{"formula": "Al1 In1 P2", "sg": "P3m1", "case": "+1% strain applied along the [1-100] axis", "xc": "GFN1-xTB (tight binding)", "strain energy [meV atom⁻¹]": 0.574, "uniaxial stress (tension positive) [GPa]": 0.780}
{"formula": "GeSiO4", "sg": "P21212", "case": "+2.4% biaxial strain in the (100) plane, other dimensions held", "xc": "DFT-PBEsol", "strain energy [meV atom⁻¹]": 18.53, "mean in-plane stress (negative in compression) [GPa]": 14.49}
{"formula": "O4 Ru1", "sg": "C2/c", "case": "-0.8% strain applied along the [001] axis", "xc": "rev-vdW-DF2", "strain energy [meV atom⁻¹]": 0.158, "uniaxial stress (tension positive) [GPa]": -0.166}
{"formula": "TaNbO5", "sg": "P2/m", "case": "-0.75% uniaxial strain along [010]", "xc": "SevenNet-l3i5 (machine-learned potential)", "strain energy [meV atom⁻¹]": 0.337, "uniaxial stress (tension positive) [GPa]": -0.746}
{"formula": "SnSi3", "sg": "P3m1", "case": "+1.6% biaxial strain in the (0001) plane", "xc": "PET-OMAD-S (machine-learned potential)", "strain energy [meV atom⁻¹]": 5.373, "mean in-plane stress (negative in compression) [GPa]": 2.283}
{"formula": "Ba2 O6 Sn1 Ti1", "sg": "P4/mmm", "case": "(110) biaxial strain, ε = +1.5%", "xc": "SevenNet-0 (machine-learned potential)", "strain energy [meV atom⁻¹]": 5.422, "mean in-plane stress (negative in compression) [GPa]": 4.049}
{"formula": "Si", "sg": "C2/m", "case": "(001) biaxial strain, ε = -0.8%", "xc": "GFN1-xTB (tight binding)", "strain energy [meV atom⁻¹]": 1.157, "mean in-plane stress (negative in compression) [GPa]": -1.017}
{"formula": "As2 Ga2 In1 P1", "sg": "Imm2", "case": "(001) biaxial strain, ε = -2%", "xc": "PET-OMAD-S+D3(BJ) (machine-learned potential)", "strain energy [meV atom⁻¹]": 5.478, "mean in-plane stress (negative in compression) [GPa]": -1.971}
{"formula": "BiRuO3", "sg": "R3c", "case": "-1.2% biaxial strain in the (0001) plane", "xc": "PET-OMAD-S (machine-learned potential)", "strain energy [meV atom⁻¹]": 3.642, "mean in-plane stress (negative in compression) [GPa]": -4.137}
{"formula": "Zr10Al3Sb3", "sg": "P-62m", "case": "+2.4% biaxial strain in the (0001) plane", "xc": "SevenNet-l3i5 (machine-learned potential)", "strain energy [meV atom⁻¹]": 12.59, "mean in-plane stress (negative in compression) [GPa]": 3.790}
{"formula": "Mg3CdO4", "sg": "Pm-3m", "case": "+1% biaxial strain in the (110) plane", "xc": "WC", "strain energy [meV atom⁻¹]": 2.120, "mean in-plane stress (negative in compression) [GPa]": 3.072}
{"formula": "Mo1 S4 W1", "sg": "P-6m2", "case": "(0001) biaxial strain, ε = -1%", "xc": "GFN1-xTB (tight binding)", "remark": "doubtful: it relaxed to a cell whose proportions differ from the given one's by over 8%", "strain energy [meV atom⁻¹]": 2.345, "mean in-plane stress (negative in compression) [GPa]": -2.215}
{"formula": "cubic SrTiO3", "sg": "Pm-3m", "case": "+1.6% biaxial strain in the (001) plane", "xc": "PET-OMAD-S (machine-learned potential)", "strain energy [meV atom⁻¹]": 6.589, "mean in-plane stress (negative in compression) [GPa]": 5.443}
{"formula": "La4 Ni3 O8", "sg": "I4/mmm", "case": "(100) biaxial strain, ε = +1%", "xc": "MACE-MPA-0 (machine-learned potential)", "strain energy [meV atom⁻¹]": 0.922, "mean in-plane stress (negative in compression) [GPa]": 0.884}
{"formula": "AsSbSeTe2", "case": "sheet, +6% biaxial strain in its plane", "xc": "DFT-PBE", "strain energy [meV atom⁻¹]": 50.66, "average in-plane stress (tensile positive) [N/m]": 4.196}
{"formula": "Sn1 Te4 Zr1", "case": "nanosheet, +2.4% uniaxial strain along the shortest lattice vector", "xc": "PET-OMAD-S (machine-learned potential)", "strain energy [meV atom⁻¹]": 2.495, "σ2D (uniaxial, tensile positive) [N/m]": 0.680}